Hf$_2$NiIr (Fm$\bar{3}$m, no. 225) by r2SCAN meta-GGA → V/N 16.6 A^3/atom
Mg$_6$CuZn (I4/mmm, no. 139) by DFT (PBEsol) → room-temperature resistivity 6.3 uOhm cm